Computed values

AgIn4AlTe8 (P-42m) by DFT (r2SCAN) (remark: without LO-TO splitting) → highest-frequency Γ mode without LO–TO splitting 309 cm^-1
2H-zinc sulphide, sheared by +2.25% between the [0001] and [11-20] axes by PET-OMat-S (machine-learned potential) → E_strained − E_unstrained 0.959 meV/atom, stress in shear 0.676 GPa
wurtzite cadmium selenide, sheared by +2.25% between the [1-100] and [0001] axes by DFT (r2SCAN) → wavenumber of the lowest-lying optical phonon at the Brillouin zone centre (negative if imaginary) 33.96 cm^-1, lattice thermal conductivity (κxx + κyy + κzz)/3 at 300 K 7.378 W/(m·K), lattice thermal conductivity in the c direction at 300 K 7.536 W/(m·K), average lattice thermal conductivity of the isotopically pure crystal at 300 K 7.548 W/(m·K); vs measured: unstrained CdSe (P63mc): thermal conductivity 0.063 W/(cm K), or 6.3 W/(m K) (300 K); unstrained CdSe (hexagonal, point group 6mm, P63mc): thermal conductivity 6.9 W/(m K) (single crystal, along c, 293 K)
Mg2Rh (P-3m1) by r2SCAN+rVV10 → ΔEf -0.34 eV per atom
IrRhPt4Al4 (C2/m) by DFT (PBEsol) → ΔEf -0.80 eV per atom
ordered W0.5Mo0.5SiC2 (P3m1) by DFT (r2SCAN) → atomic volume 11.5 Å³/atom
In2SnCl2Br2 (C2/m) by rVV10 → VRH shear modulus G 4.64 GPa, VRH Young's modulus 13.05 GPa, Poisson's ratio (Hill) 0.407, polycrystalline longitudinal sound velocity 2.647 km/s, transverse wave speed cT in a polycrystalline solid 1.049 km/s
InRuAs (P-62m) by TM → atomic volume 17.1 Å³/atom
K2ThBr6 (P-31m), -2% uniaxial strain along [11-20] by HSE06+D3(BJ) → wavenumber of the lowest-lying optical phonon at the Brillouin zone centre (negative if imaginary) -29.57 cm^-1
CuGa3As2Se2 (P-4m2) by DFT-LDA → ΔEf -0.39 eV per atom
Fe3Sn2Pb (P-6m2) by AM05 → density of electronic states g(E) within roughly 0.2 eV on either side of the Fermi level 0.778 states/eV per atom, spin polarization near the Fermi level -23.55 %, maximum site-projected spin moment 2.340 Bohr magnetons
BaB2PbO6 (R-3) by DFT (PBEsol) → atomic volume 13.6 Å³/atom
ordered Ga0.4Al0.6P0.6As0.4 (R3m) by SevenNet-l3i5 (machine-learned potential) (remark: without LO-TO splitting) → highest-frequency Γ mode without LO–TO splitting 405 cm^-1
SnTaGe2 (Pmc2_1) by DFT (r2SCAN) (remark: without LO-TO splitting) → highest-frequency Γ mode without LO–TO splitting 237 cm^-1
Zr4C2SbTe (P-6m2) by hybrid DFT (HSE06) → density of electronic states g(E) within roughly 0.2 eV on either side of the Fermi level 0.316 states/eV per atom
bcc ruthenium metal by DFT (PBEsol) → density of electronic states g(E) within roughly 0.2 eV on either side of the Fermi level 1.916 states/eV per atom, mean Fermi speed 3.727 10⁵ m/s, structural energy difference ΔE relative to the hcp phase 667.6 meV/atom